Calculated properties

* BaCoNd2S5 (102) (space group I4/mcm, tetragonal), top layer Nd, then S, from the bulk band edges: HSE06 (remark: 4f levels left out) ionization energy 5.48 eV
* Mg6O8Si (100) (space group Fm-3m, cubic), top layer O, then Mg4O2, from the bulk band edges: r2SCAN electron affinity -0.04 eV
* CdCu2S4Si (103) (space group I-42m, tetragonal), top layer Cu, then S and, on the other side, top layer S, then Si: r2SCAN mean surface energy 0.57 J/m², mean tensile surface stress averaged over directions 0.2 N/m
* K2NiF4-type calcium orthosilicate, Si_{i} defect: r2SCAN with HSE06 band edges zero phonon line (hole capture at charge 0) 3.35 eV, relaxation energy (hole capture at charge 0) 1.35 eV, mean phonon energy (hole capture at charge 0) 59 meV, classical barrier to nonradiative capture (hole capture at charge 0) 0.74 eV, emission peak if radiative (hole capture at charge 0) 2.00 eV, emission width at 300 K (hole capture at charge 0) 0.74 eV
* Cl2Ni3O10Se4 (021) (space group C2/m, monoclinic), top layer O (out of SeO), then Se (out of SeO) and NiO2Cl: r2SCAN+U surface energy 0.24 J/m2
* BaLa2O4 (space group Fd-3m), F on O's site, in the growth that favours it most: r2SCAN with HSE06 band edges formation energy with Fermi level at valence band top (charge +1) -3.37 eV
* θ-aluminum(III) oxide, Cr diffusing interstitially, neutral charge state, unpaired electrons: 4: r2SCAN migration barrier (along [0 1 0]) 0.09 eV, upper bound on the migration barrier (within the (2 0 1) plane) 2.52 eV, upper bound on the migration barrier (in all three dimensions) 2.58 eV
* carbon (space group Fd-3m, cubic), B_{C}-O_{C} associate: HSE06 (remark: shallow levels aren't counted) highest stable charge 1 e, lowest stable charge -2 e
* scheelite-type yttrium vanadate, Cl_{O} defect: r2SCAN with HSE06 band edges transition level above valence band (+1/0) 2.92 eV, transition level below conduction band (+1/0) 1.47 eV
* HfMn6Sn6 (10-10) (space group P6/mmm, hexagonal), top layer 2 Sn, then 4 Mn: r2SCAN work function 4.41 eV
* AgTeTl (001) (space group Pnma, orthorhombic), top layer Tl, then Te, from the bulk band edges: HSE06 electron affinity 3.25 eV
* FMg2N (001) (space group I41/amd, tetragonal), top layer Mg, then NF: r2SCAN outer atoms move out from slab middle (Mg) -0.11 Å